Calculated properties

initially unpassivated ruthenium (101̄0) surface with fluorine adsorbed to an areal density of 8.7 atoms/nm², reaction 1/2 F2(g) → F(surface), periodic surface cell, 0.92 nm² in area by RPBE//r2SCAN+rVV10 (remark: r2SCAN+rVV10 missed its lab check; its electronic state is in doubt; r2SCAN+rVV10's magnetism here may be an artefact) -> mean reaction energy (from zero up to this coverage) -2.81 eV, mean reaction energy (from 6.5 per nm² up to this coverage) -2.46 eV
Cl-covered buckled-dimer Si₀.₅Ge₀.₅(100)-p(2×2) (4.9 Cl per nm², starting from the bare surface), reaction HCl(g) → Cl(surface) + 1/2 H2(g), periodic surface cell, 1.23 nm² in area by HSE06//r2SCAN+rVV10 (remark: r2SCAN+rVV10 missed its lab check on metals; one random arrangement of the alloy) -> mean reaction energy (from zero up to this coverage) -1.38 eV
initially bare 4H-SiC(112̄0) after adsorption of 3.7 S per nm², reaction S(g) → S(surface), periodic surface cell, 1.07 nm² in area by HSE06//r2SCAN+rVV10 (remark: r2SCAN+rVV10 missed its lab check on metals) -> mean reaction energy (from zero up to this coverage) -4.54 eV
initially bare, fully dehydroxylated (siloxane-bridged) α-quartz SiO₂(0001) after loss of 2.8 O/nm² and uptake of 2 Cl per O lost, reaction O(surface) + Cl2(g) → 2 Cl(surface) + 1/2 O2(g), periodic surface cell, 1.44 nm² in area by r2SCAN+rVV10 (remark: not checked against measurements; a rebuilt layer, which a real surface needn't reach) -> mean reaction energy (from zero up to this coverage) 0.14 eV
initially bare Ge(100), with buckled dimers (p(2×2)), after adsorbing 9.4 I per nm², reaction HI(g) → I(surface) + 1/2 H2(g), 1.28 nm² cell by RPBE//r2SCAN+rVV10 (remark: r2SCAN+rVV10 missed its lab check on metals; a rebuilt layer, which a real surface needn't reach) -> mean reaction energy (from zero up to this coverage) -0.61 eV
GaN(101̄0) terminated by one F per top Ga and one H per top N, with 3.0 N/nm² substituted by 3 F apiece, reaction N(surface) + 3/2 F2(g) → 3 F(surface) + 1/2 N2(g), periodic surface cell, 0.99 nm² in area by rev-vdW-DF2//r2SCAN+rVV10 (remark: not checked against measurements; a rebuilt layer, which a real surface needn't reach) -> mean reaction energy (from zero up to this coverage) -8.54 eV
initially bare Nb(110), after adsorbing 1.1 F per nm², reaction HF(g) → F(surface) + 1/2 H2(g), 0.92 nm² cell by r2SCAN+rVV10 (remark: this method missed its lab check) -> mean reaction energy (from zero up to this coverage) -2.25 eV
Si–Co–Si-terminated CoSi₂(111) dosed from the pristine state to 0.9 adsorbed S per nm², reaction S(g) → S(surface), periodic surface cell, 1.10 nm² in area by r2SCAN+rVV10 (remark: not checked against measurements) -> mean reaction energy (from zero up to this coverage) -4.46 eV
(0001) face of hexagonal La₂O₃, initially bare, after each of 5.8 O per nm² is replaced by 2 Br, reaction O(surface) + Br2(g) → 2 Br(surface) + 1/2 O2(g), periodic surface cell, 1.20 nm² in area by RPBE//r2SCAN+rVV10 (remark: not checked against measurements; a rebuilt layer, which a real surface needn't reach) -> mean reaction energy (from zero up to this coverage) -0.97 eV
reconstructed hydroxylated tetragonal SrTiO₃(001), SrO-terminated, with OH bridging two Sr and lattice OH, after replacing 0.8 OH per nm² by Br, reaction OH(surface) + HBr(g) → Br(surface) + H2O(g), periodic surface cell, 1.21 nm² in area by RPBE//r2SCAN+rVV10 (remark: not checked against measurements) -> mean reaction energy (from zero up to this coverage) -1.17 eV
initially bare In0.5Ga0.5As(110), after adsorbing 12.3 Cl per nm², reaction HCl(g) → Cl(surface) + 1/2 H2(g), 1.46 nm² cell by RPBE//r2SCAN+rVV10 (remark: r2SCAN+rVV10 missed its lab check on metals; a rebuilt layer, which a real surface needn't reach; the alloy is an ordered stand-in) -> mean reaction energy (from zero up to this coverage) -0.39 eV
initially unpassivated gold (111) surface with chlorine adsorbed to an areal density of 4.6 atoms/nm², reaction Cl(g) → Cl(surface), periodic surface cell, 0.87 nm² in area by r2SCAN+rVV10 (remark: this method missed its lab check) -> mean reaction energy (from zero up to this coverage) -2.60 eV
Br-covered ZrN(100) at a coverage of 14.3 Br atoms/nm², starting from the clean surface, reaction 1/2 Br2(g) → Br(surface), periodic surface cell, 0.84 nm² in area by r2SCAN+rVV10 (remark: not checked against measurements; a rebuilt layer, which a real surface needn't reach; its electronic state is in doubt) -> mean reaction energy (from zero up to this coverage) -2.03 eV, mean reaction energy (from 9.5 per nm² up to this coverage) -1.19 eV
C54-TiSi₂(001), restructured from the clean surface, after adsorbing 15.3 N per nm², reaction N(g) → N(surface), periodic surface cell, 1.57 nm² in area by RPBE//r2SCAN+rVV10 (remark: not checked against measurements; a rebuilt layer, which a real surface needn't reach) -> mean reaction energy (from zero up to this coverage) -6.07 eV
initially bare monoclinic ZrO2(-111), after adsorbing 6.8 HBr per nm², reaction HBr(g) → HBr(surface, split or whole), 1.33 nm² cell by HSE06//r2SCAN+rVV10 (remark: not checked against measurements; a rebuilt layer, which a real surface needn't reach) -> mean reaction energy (from 5.3 per nm² up to this coverage) -0.15 eV
initially unpassivated rhodium (100) surface with sulfur adsorbed to an areal density of 7.0 atoms/nm², reaction H2S(g) → S(surface) + H2(g), periodic surface cell, 1.15 nm² in area by rev-vdW-DF2//r2SCAN+rVV10 (remark: r2SCAN+rVV10 missed its lab check; its electronic state is in doubt; r2SCAN+rVV10's magnetism here may be an artefact) -> mean reaction energy (from zero up to this coverage) -2.75 eV